Simulation summary

Formula  Space group  Method  Remark  Result
Al2NP  Cm, #8  HISS  -  computed E_g (direct) 1.271 eV; hole conductivity effective mass (directional harmonic mean) 0.455 m_e
YLuHf4C3N3  P2/m, #10  HSE06  doubtful: it includes the strain energy of another functional's geometry  mixing enthalpy with respect to P2/m Y2Hf4C3N3 and P2/m Lu2Hf4C3N3 8.295 meV per atom